Simulation summary

| Formula | Space group | Case | Theory | Remark | Result |
|---|---|---|---|---|---|
| L12 CuNi3(111) surface | - | 8.1 Å film | DFT-PBEsol | - | specific surface energy 2.15 J m⁻² |
| tetragonal ordered Hf0.5Zr0.5SiO4 | No. 82 | - | DFT (r2SCAN) | - | formation enthalpy -3.37 eV per atom |
| 2H-WSSe | P63mc | - | DFT-PBE | - | hole conductivity effective mass (directional harmonic mean) 0.731 m_0 |
| orthorhombic titanium vanadium oxide TiVO4(100) surface | No. 65 | 9.7 Å film | DFT-PBE | - | work function 5.80 eV |
| tetragonal ordered W0.5Mo0.5O3 | No. 99 | neutral missing O atom (next to 1 Mo), 32-atom cell, from the pure elements | DFT-PBE | doubtful: it includes the strain energy of another functional's geometry | energy of formation 2.60 eV |
| orthorhombic intermetallic Li2Mg(100) surface | No. 63 | 9.8 Å film | DFT-PBEsol | - | work function 3.54 eV |
| CrTe | - | (10-10) film, about 10 Å thick | LDA (VWN) | - | near-Fermi-level density of states (DOS, window half-width ≈ 0.2 eV) 0.655 states/eV per atom; spin polarization near the Fermi level 36.09 %; maximum local spin moment 3.384 μB |
| rhombohedral thallium oxide Tl2O | No. 166 | 2D slab, 1 layer | PBE+D3(BJ) | - | hole conductivity effective mass (directional harmonic mean) 0.224 m_0 |
| SnGeSb4Te8 | C2/m | - | rev-vdW-DF2 | - | average volume per atom 31.9 Å3/atom |
| trigonal indium gallium aluminum arsenide In3GaAl2As6 | No. 156 | Bi dopant on an In site (site 3 of 3), 1 in 9 | DFT-PBEsol | - | unit-cell edge length a 4.160 Å; unit-cell edge length c 20.68 Å; average nearest-neighbor distance at the 4-coordinate dopant site 2.796 Å; change in cell volume per atom 1.646 % |
| monoclinic ordered Ge0.5Si0.5O2(010) surface | No. 14 | 4.3 Å film | DFT-PBE | - | calculated energy gap 3.18 eV |
| orthorhombic aluminum niobium oxide AlNbO4 | No. 60 | - | MACE-MPA-0 (machine-learned potential) | - | formation enthalpy -2.90 eV per atom |
| monoclinic yttrium scandium indium nitride YSc2In2N5 | No. 12 | neutral missing N atom (next to 3 In, 1 Sc and 2 Y), 30-atom cell | DFT-PBEsol | - | average outward displacement of the defect's nearest neighbors 0.018 Å; maximum atomic displacement in the host lattice 0.138 Å |
| SnSiS4 | P-4m2 | - | PBE+D3(BJ) | - | average volume per atom 22.9 Å3/atom |
| In2TeSe | Pmn21 | sheet, 2 layers | rev-vdW-DF2 | - | hole conductivity effective mass (directional harmonic mean) 1.617 m_0 |
| tetragonal rutile VO2 | - | - | DFT-PBE | - | near-Fermi-level density of states (DOS, window half-width ≈ 0.4 eV) 0.520 states/eV per atom; spin polarization near the Fermi level 79.77 %; maximum local spin moment 0.900 μB |